Q: What does r2SCAN give for the MgAs2 (1 0 0) surface in No. 98?
A: The γ_surf is 0.7 J m-2.

Q: What does r2SCAN give for the Sn2ZrO6 (2-1-12) surface in No. 162?
A: The γ_surf is 1.4 J m-2.